Q: What does r2SCAN give for a free-standing (110) nanofilm (thickness 0.89 nm) of Mo (Im-3m) (4 atomic layers)?
A: The relaxed interlayer spacing (layers 1 and 2 from the top) is 2.140 Å, the relaxed interlayer spacing (layers 2 and 3 from the top) is 2.249 Å and the relaxed interlayer spacing (layers 3 and 4 from the top) is 2.140 Å.

Task: estimate the r2SCAN result for a free-standing (100) nanofilm (thickness 3.04 nm) of Cu (Fm-3m) (17 atomic layers).
Answer: relaxed interlayer spacing (layers 1 and 2 from the top) 1.738 Å, relaxed interlayer spacing (layers 2 and 3 from the top) 1.799 Å and relaxed interlayer spacing (layers 3 and 4 from the top) 1.790 Å

Q: What does r2SCAN give for a free-standing (110) nanofilm (thickness 0.72 nm) of Al₃Sc (Pm-3m) (5 atomic layers, both faces Al-terminated, with 4.2 N atoms/nm² adsorbed in an ordered layer on the top face)?
A: The relaxed interlayer spacing (layers 1 and 2 from the top) is 1.330 Å, the relaxed interlayer spacing (layers 2 and 3 from the top) is 1.582 Å and the relaxed interlayer spacing (layers 3 and 4 from the top) is 1.531 Å.

Q: What does r2SCAN give for a free-standing (110) nanofilm (thickness 1.06 nm) of IrAl (Pm-3m) (5 atomic layers, with 7.9 O atoms/nm² adsorbed in an ordered layer on the top face)?
A: The relaxed interlayer spacing (layers 1 and 2 from the top) is 2.220 Å, the relaxed interlayer spacing (layers 2 and 3 from the top) is 2.086 Å and the relaxed interlayer spacing (layers 3 and 4 from the top) is 2.116 Å.

Task: estimate the r2SCAN result for a free-standing (110) nanofilm (thickness 0.7 nm) of Ta (Im-3m) (3 atomic layers).
Answer: relaxed interlayer spacing (layers 1 and 2 from the top) 2.256 Å and relaxed interlayer spacing (layers 2 and 3 from the top) 2.256 Å

Task: estimate the r2SCAN result for a free-standing (111) nanofilm (thickness 0.81 nm) of RhSi (P2₁3) (12 atomic layers, unlike faces with the top one Rh-terminated and cut 0.81 Å above the next Si layer).
Answer: relaxed interlayer spacing (layers 1 and 2 from the top) 0.633 Å, relaxed interlayer spacing (layers 2 and 3 from the top) 0.810 Å and relaxed interlayer spacing (layers 3 and 4 from the top) 0.892 Å

Task: estimate the r2SCAN result for a free-standing 0.44 nm thick (112) film of NbP (I41md) (4 atomic layers, unlike faces with the top one Nb-terminated).
Answer: relaxed interlayer spacing (layers 1 and 2 from the top, negative as they have swapped) -0.298 Å, relaxed interlayer spacing (layers 2 and 3 from the top) 1.866 Å and relaxed interlayer spacing (layers 3 and 4 from the top) 0.869 Å

Task: estimate the r2SCAN result for a free-standing (001) nanofilm (thickness 0.79 nm) of Mo₂N (I4₁/amd) (12 atomic layers).
Answer: relaxed interlayer spacing (layers 1 and 2 from the top, negative as they have swapped) -0.303 Å, relaxed interlayer spacing (layers 2 and 3 from the top) 0.391 Å and relaxed interlayer spacing (layers 3 and 4 from the top) 1.620 Å

Q: What does r2SCAN give for a free-standing 0.77 nm thick (100) film of Ir (Fm-3m) (4 atomic layers, with 6.7 N atoms/nm² adsorbed in an ordered layer on the top face)?
A: The relaxed interlayer spacing (layers 1 and 2 from the top) is 2.013 Å, the relaxed interlayer spacing (layers 2 and 3 from the top) is 1.893 Å and the relaxed interlayer spacing (layers 3 and 4 from the top) is 1.834 Å.

Q: What does r2SCAN give for a free-standing (110) nanofilm (thickness 1.35 nm) of Rh (Fm-3m) (10 atomic layers) (remark: magnetic here, unlike the bulk, perhaps spuriously)?
A: The relaxed interlayer spacing (layers 1 and 2 from the top) is 1.193 Å, the relaxed interlayer spacing (layers 2 and 3 from the top) is 1.413 Å and the relaxed interlayer spacing (layers 3 and 4 from the top) is 1.338 Å.

Q: What does r2SCAN give for a free-standing (100) nanofilm (thickness 1.91 nm) of TiN (Fm-3m) (9 atomic layers)?
A: The relaxed interlayer spacing (layers 1 and 2 from the top) is 2.090 Å, the relaxed interlayer spacing (layers 2 and 3 from the top) is 2.112 Å and the relaxed interlayer spacing (layers 3 and 4 from the top) is 2.129 Å.

Q: What does r2SCAN give for a free-standing (0001) nanofilm (thickness 1.11 nm) of MoP (P-6m2) (7 atomic layers, both faces Mo-terminated, with 5.5 N atoms/nm² adsorbed in an ordered layer on the top face)?
A: The relaxed interlayer spacing (layers 1 and 2 from the top) is 1.583 Å, the relaxed interlayer spacing (layers 2 and 3 from the top) is 1.591 Å and the relaxed interlayer spacing (layers 3 and 4 from the top) is 1.617 Å.

Task: estimate the PBEsol result for a free-standing (0001) nanofilm (thickness 0.79 nm) of Co (P6₃/mmc) (4 atomic layers).
Answer: relaxed interlayer spacing (layers 1 and 2 from the top) 1.917 Å, relaxed interlayer spacing (layers 2 and 3 from the top) 2.041 Å and relaxed interlayer spacing (layers 3 and 4 from the top) 1.917 Å

Q: What does r2SCAN give for a free-standing 1.82 nm thick (110) film of NiAl (Pm-3m) (9 atomic layers, with 8.6 N atoms/nm² adsorbed in an ordered layer on the top face) (remark: the adsorbed layer is unstable against desorbing as molecules)?
A: The relaxed interlayer spacing (layers 1 and 2 from the top) is 2.107 Å, the relaxed interlayer spacing (layers 2 and 3 from the top) is 2.031 Å and the relaxed interlayer spacing (layers 3 and 4 from the top) is 2.020 Å.

Q: What does r2SCAN give for a free-standing (110) nanofilm (thickness 2.95 nm) of RuAl (Pm-3m) (14 atomic layers, with 7.9 O atoms/nm² adsorbed in an ordered layer on the top face) (remark: magnetic here, unlike the bulk, perhaps spuriously)?
A: The relaxed interlayer spacing (layers 1 and 2 from the top) is 2.174 Å, the relaxed interlayer spacing (layers 2 and 3 from the top) is 2.109 Å and the relaxed interlayer spacing (layers 3 and 4 from the top) is 2.117 Å.

Q: What does r2SCAN give for a free-standing (110) nanofilm (thickness 0.63 nm) of RhAl (Pm-3m) (3 atomic layers, with 8 N atoms/nm² adsorbed in an ordered layer on the top face) (remark: magnetic here, unlike the bulk, perhaps spuriously; the adsorbed layer is unstable against desorbing as molecules)?
A: The relaxed interlayer spacing (layers 1 and 2 from the top) is 2.196 Å and the relaxed interlayer spacing (layers 2 and 3 from the top) is 2.057 Å.

Task: estimate the r2SCAN result for a free-standing (111) nanofilm (thickness 3.07 nm) of CoSi₂ (Fm-3m) (30 atomic layers, both faces Si-terminated and cut 0.77 Å above the next Co layer, with 8.2 H atoms/nm² adsorbed in an ordered layer on the top face).
Answer: relaxed interlayer spacing (layers 1 and 2 from the top) 0.458 Å, relaxed interlayer spacing (layers 2 and 3 from the top) 0.902 Å and relaxed interlayer spacing (layers 3 and 4 from the top) 1.502 Å

Q: What does r2SCAN give for a free-standing (010) nanofilm (thickness 1.84 nm) of NiSi (Pnma) (11 atomic layers, with 3.5 F atoms/nm² adsorbed in an ordered layer on the top face)?
A: The relaxed interlayer spacing (layers 1 and 2 from the top) is 1.518 Å, the relaxed interlayer spacing (layers 2 and 3 from the top) is 1.656 Å and the relaxed interlayer spacing (layers 3 and 4 from the top) is 1.663 Å.

Q: What does r2SCAN give for a free-standing 1.84 nm thick (110) film of CuAl2 (I4/mcm) (17 atomic layers, both faces Al-terminated and cut 1.35 Å above the next Al layer, with 4.9 O atoms/nm² adsorbed in an ordered layer on the top face)?
A: The relaxed interlayer spacing (layers 1 and 2 from the top) is 1.539 Å, the relaxed interlayer spacing (layers 2 and 3 from the top) is 0.754 Å and the relaxed interlayer spacing (layers 3 and 4 from the top) is 0.889 Å.

Task: estimate the r2SCAN result for a free-standing (111) nanofilm (thickness 0.46 nm) of Al (Fm-3m) (2 atomic layers).
Answer: relaxed interlayer spacing (layers 1 and 2 from the top) 2.406 Å

Task: estimate the r2SCAN result for a free-standing (001) nanofilm (thickness 1.17 nm) of MoSi₂ (I4/mmm) (9 atomic layers, both faces Si-terminated and cut 1.29 Å above the next Mo layer, with 9.7 O atoms/nm² adsorbed in an ordered layer on the top face) (remark: partly reconstructed from the ideal cut).
Answer: relaxed interlayer spacing (layers 1 and 2 from the top) 1.739 Å, relaxed interlayer spacing (layers 2 and 3 from the top) 1.184 Å and relaxed interlayer spacing (layers 3 and 4 from the top) 1.373 Å

Task: estimate the PBEsol result for a free-standing (100) nanofilm (thickness 0.39 nm) of Pt (Fm-3m) (2 atomic layers).
Answer: relaxed interlayer spacing (layers 1 and 2 from the top) 1.859 Å

Q: What does r2SCAN give for a free-standing 1.17 nm thick (10-10) film of Ru (P63/mmc) (10 atomic layers, both faces Ru-terminated and cut 0.78 Å above the next layer, with 8.7 N atoms/nm² adsorbed in an ordered layer on the top face) (remark: magnetic here, unlike the bulk, perhaps spuriously)?
A: The relaxed interlayer spacing (layers 1 and 2 from the top) is 0.749 Å, the relaxed interlayer spacing (layers 2 and 3 from the top) is 1.601 Å and the relaxed interlayer spacing (layers 3 and 4 from the top) is 0.743 Å.

Task: estimate the r2SCAN result for a free-standing (112) nanofilm (thickness 0.45 nm) of TaAs (I4₁md) (4 atomic layers, unlike faces with the top one Ta-terminated).
Answer: relaxed interlayer spacing (layers 1 and 2 from the top, negative as they have swapped) -0.474 Å, relaxed interlayer spacing (layers 2 and 3 from the top) 1.951 Å and relaxed interlayer spacing (layers 3 and 4 from the top) 1.053 Å